Computed values

With r2SCAN+rVV10, we obtain for a surface Mo atom (bonded to 10 Mo, and to 2 C of the adsorbate; 0.2 Å above the adsorbate-free surface's top heavy atom; one of 2 alike) beside intact adsorbed tricarbonyl(2,3-dimethylbutadiene)ruthenium on adsorbate-free Mo (110) facet (θ = 0.89 nm⁻²) (remark: at best metastable, as a reacted form is lower) a shortest Mo–Mo bond length of 2.73 Å, a longest Mo-Mo bond distance of 3.26 Å, a minimum Mo–C bond distance to the adsorbed species of 2.17 Å and a longest Mo–C(ads) bond length of 2.30 Å.